Crystal; System; Functional; Remark; Result
reaction Al(N(CH3)2)2(MeCp)* → Al(N(CH3)2)(MeCp)* + N(CH3)2* on Al/Sc-terminated Al3Sc(111); -; harmonic transition-state theory on r2SCAN+rVV10//rev-vdW-DF2; the same calculation in rev-vdW-DF2 missed its lab check on barriers; "log10 k_f(200 °C) in s⁻¹ 7.2; log10 k_f(300 °C) in s⁻¹ 8.3; log10 k_f(400 °C) in s⁻¹ 9.1; common logarithm of the rate constant of the back reaction in s⁻¹ per site, at 300 °C and unit coverages 5.0; base-10 logarithm of the reactive sticking coefficient at 300 °C 0.0"
aqueous [CuF(H2O)5]⁺; octahedral, doublet; B3LYP-D4/C-PCM with 12 explicit outer waters; -; "average Cu–F bond length 1.966 Å; average copper–water bond length 2.187 Å; total number of HBs donated to the outer solvating waters 10; number of hydrogen bonds donated to the solute by outer-shell water molecules 6"
In(SiH3)⁺ formation via neutral loss of SiH3 from In(SiH3)2⁺ in the gas phase; -; ωB97M-V//ωB97X-D3(BJ); not checked against measurements; dissociation energy at 0 K 2.46 eV
bare Ir(111) slab; N atom (bonded to H and 2 C, and to Ir of the surface) of intact adsorbed HNMe2, surface coverage 0.98 nm⁻²; PBEsol ΔSCF on r2SCAN+rVV10 geometries; its lab check passed, but had no case like this; E_B(N 1s) (E_F = 0, calibrated to one experimental line) 399.99 eV